Simulation summary

bare, unpassivated (100) TiN, surface Ti atom (bonded to 5 N and H; 0.1 Å below the adsorbate-free surface's top heavy atom) beside the adsorbed product of the step SiH2(NEt2)2 → SiH2(NEt2)* + NEt2*, surface concentration Γ = 0.86 nm⁻² by r2SCAN on r2SCAN+rVV10 geometries (remark: the program warned about the relaxation's electronic state; the product may have lower forms) => Bader charge on Ti in the ground state 1.75 e, final-state partial charge on Ti from Bader analysis, including the charge of the core hole 1.37 e
adsorbate-free Ti(0001), surface Ti atom (bonded to 9 Ti, and to N and C of the adsorbate; 0.3 Å above the adsorbate-free surface's top heavy atom) beside reacted SiMe3(NMe2) (split into C5H14NSi (on Ti) and H (on Ti)), surface concentration Γ = 0.84 nm⁻² by r2SCAN on r2SCAN+rVV10 geometries (remark: other products may be lower) => Bader charge on Ti in the ground state 0.60 e, final-state partial charge on Ti from Bader analysis, including the charge of the core hole 0.04 e